Calculated properties

formula, theory, result
"trigonal BaMg2As2 (0001) deposited on α-CaF2 (111), lattice match 2", r²SCAN+rVV10, work of separation per unit area 0.542 J/m2; shortest film–substrate distance 1.96 Å; interface dipole barrier 0.622 eV
indium phosphide/In0.9375Al0.0625As heterojunction (substrate: InP(001)), HSE06 with spin–orbit coupling, CBO (In0.9375Al0.0625As relative to InP) -0.383 eV; VBO (InP relative to In0.9375Al0.0625As) -0.537 eV; calculated energy gap of InP 1.38 eV; calculated energy gap of In0.9375Al0.0625As 0.465 eV